Simulation summary

compound, system, method, remark, log10 of the elementary-step rate per free surface site in s⁻¹ from the gas at p = 1 Torr and T = 25 °C, log10 of the elementary-step rate per free surface site in s⁻¹ from the gas at p = 1 Torr and T = 250 °C, log10 of the elementary-step rate per free surface site in s⁻¹ from the gas at p = 1 Torr and T = 600 °C, log10(k/s⁻¹) for barrier crossing from the adsorbed state at 25 °C, log10(k/s⁻¹) for barrier crossing from the adsorbed state at 250 °C, log10(k/s⁻¹) for barrier crossing from the adsorbed state at 600 °C
F-terminated α-quartz SiO2(0001) (9.7 F/nm²), "etch step (*O)2SiF2 + H2O(g) → (*O)SiF2(OH) + *OH (H2O breaking the Si-O back bond), computational cell spanning 1.44 nm² in the surface plane", transition-state theory on r²SCAN+rVV10, this method missed its lab check on barriers; a higher saddle may lie on the way, -10.6, -5.3, -2.3, -6.1, 1.3, 5.2